With PBE0-D3(BJ)//ωB97X-D3(BJ), we obtain for the gas-phase dissociative electron attachment e⁻ + MgCl(NEtMe) → Mg(NEtMe)⁻ + Cl (remark: not checked against measurements) a thermochemical threshold energy at 0 K of 3.68 eV.
With CCSD(T)//ωB97X-D3(BJ), we obtain for the gas-phase dissociative electron attachment e⁻ + BMe3(NHMe2) → BMe2(NHMe2)⁻ (as loosely held pieces) + CH3 (remark: not checked against measurements) a thermochemical threshold energy at 0 K of 4.69 eV.
With ωB97M-V//ωB97X-D3(BJ), we obtain for the gas-phase dissociative electron attachment e⁻ + Hf(NMe2)3(NSi2H6) → Hf(NMe2)2(NSi2H6)⁻ + NMe2 (remark: not checked against measurements) a thermochemical threshold energy at 0 K of 3.60 eV.
With r2SCAN-D4//ωB97X-D3(BJ), we obtain for gas-phase electron-impact dipolar dissociation of NbCl5(C4H8O) to NbCl5⁻ + C4H8O⁺ + e⁻ (thf: tetrahydrofuran) (remark: not checked against measurements) a thermochemical threshold energy at 0 K of 6.90 eV.
Calculations on gas-phase DEA of the β-diketonate compound Pd(NH2)(acac) to neutral Pd(NH2) plus the free acetylacetonate anion (acac: acetylacetonato) with ωB97M-V//ωB97X-D3(BJ) (remark: not checked against measurements) yield a thermochemical threshold energy at 0 K of 0.05 eV.
Calculations on the gas-phase dissociative ionization e⁻ + Hf(vinyl)(NMe2)3 → Hf(vinyl)(NMe2)2 + NMe2⁺ (rearranged) + 2 e⁻ with B2GP-PLYP-D3(BJ)//ωB97X-D3(BJ) (remark: not checked against measurements) yield a thermochemical threshold energy at 0 K of 10.01 eV.
With CCSD(T)//ωB97X-D3(BJ), we obtain for SnCl3⁻ formation by dissociative electron capture on gas-phase Sn(allyl)Cl3, with loss of neutral allyl (remark: not checked against measurements) a thermochemical threshold energy at 0 K of -1.79 eV.
With ωB97M-V//ωB97X-D3(BJ), we obtain for the reaction SbH2(NiPr2)(g) + e⁻ → SbH(NiPr2)⁺(g) + H(g) + 2e⁻ (remark: not checked against measurements) a thermochemical threshold energy at 0 K of 9.11 eV.